Ca<sub>4</sub>TeO<sub>3</sub> (Pm-3m) was studied in hybrid DFT (HSE06) (remark: doubtful: it includes the strain energy of another functional's geometry), where its energy of mixing from CaO and CaTe in the Fm-3m structure equals 716.7 meV/atom.